Simulation summary

Li2BeZnSb2 (P-4m2) by PET-OMat-S (machine-learned potential) → elastic stiffness constant C$_{44}$ 24.73 GPa, Hill-averaged Poisson ratio 0.289, polycrystalline longitudinal elastic wave velocity v$_l$ 4.186 km/s, shear sound speed (polycrystalline) 2.280 km/s, elastic-constant Debye temperature T$_D$ 278.3 K
Sc2Te (P63mc) by DFT (PBEsol) → E$_f$ -0.6 eV per atom
tetragonal HfSn$_3$O$_8$ (P-4m2), -0.5% [001] uniaxial strain by SevenNet-l3i5+D3(BJ) (machine-learned potential) → mean atomic volume 14 Å^3/atom
tetragonal LuBiV$_2$O$_8$ (I-4m2) by DFT (r2SCAN) → CBM effective mass 1.58 m_0